DFT results

Compound; Space group; Case; Functional; Distance from the Ni atom to its nearest neighbour, O (charge +2) [Å]; Displacement of the Ni atom from the lattice site (charge +2) [Å]
rutile TiO₂; No. 136; nickel dopant on a titanium site; DFT-r2SCAN; 1.83; 0.17